Calculated properties

Compound; Case; Theory; Remark; Result
reaction Ru(acac)2(CO)2* + H* → Ru(acac)(CO)2* + Hacac* on Al-terminated RuAl(100); Hacac: acetylacetone (enol), acac: acetylacetonate; harmonic transition-state theory on RPBE//rev-vdW-DF2; "the barrier may be too low, as DFT didn't follow the whole path; the barrier may be far too high, as the path may not begin at the reactant's lowest pose; only an estimate, as no saddle converged"; "log₁₀(k_1/s⁻¹), forward step, per site with θ = 1 for each adsorbed reactant, T = 200 °C -6.1; log₁₀(k_1/s⁻¹), forward step, per site with θ = 1 for each adsorbed reactant, T = 300 °C -2.5; log₁₀(k_1/s⁻¹), forward step, per site with θ = 1 for each adsorbed reactant, T = 400 °C 0.0"
dissociation of adsorbed HCOOH to adsorbed HCO and OH on the Mo(110) surface with (CH3)3CN preadsorbed at a coverage of 1.7 nm⁻²; slab cell with a surface area of 1.75 nm²; harmonic transition-state theory on RPBE//rev-vdW-DF2; -; "log₁₀ of the forward rate constant k_f (s⁻¹) at 200 °C 10.6; log₁₀ of the forward rate constant k_f (s⁻¹) at 300 °C 11.1; log₁₀ of the forward rate constant k_f (s⁻¹) at 400 °C 11.4; base-10 logarithm of the per-site reverse rate constant in s⁻¹ at 300 °C and unit coverages -2.6"